1. Cu2CdSnS2Se2 (Fmm2): DFT-r2SCAN (remark: without LO-TO splitting) ω_max(Γ) 315 cm-1
2. Mn4Pd4Ge (I4/mmm): DFT-PBEsol (remark: not the ground state) net magnetic moment μ 1.73 μB/atom
3. B3N2P (Imm2), (100) biaxial strain, ε = -1.5%: DFT-PBEsol (remark: without LO-TO splitting) ω_max(Γ) 1034 cm-1
4. Cs3FCl2 (P-3m1): SevenNet-0 (machine-learned potential) G_Hill 5.04 GPa, polycrystalline Young's modulus (Hill) 13.60 GPa, C11 21.25 GPa, C12 14.52 GPa, C13 11.20 GPa, C33 20.18 GPa
5. SrTe (Pm-3m), with the lattice vectors of BaTe: DFT-HSE06 (remark: without LO-TO splitting) ω_max(Γ) 36 cm-1
6. La2Rh3Ni (R-3m): MACE-MPA-0 (machine-learned potential) C44 25.81 GPa, Poisson's ratio from the Hill-averaged bulk and shear moduli 0.377, speed of sound (longitudinal, polycrystalline) 4.150 km s⁻¹, transverse elastic wave velocity in the polycrystal 1.847 km s⁻¹, Debye temperature from elastic constants 234.5 K
7. hcp Ba (P63/mmc), started as hcp: DFT-HSE06 (remark: doubtful: it includes the strain energy of another functional's geometry) E − E_bcc 11.95 meV/atom
8. SrZrP2O8 (P-3m1): DFT-PBEsol electron effective mass 0.74 m_e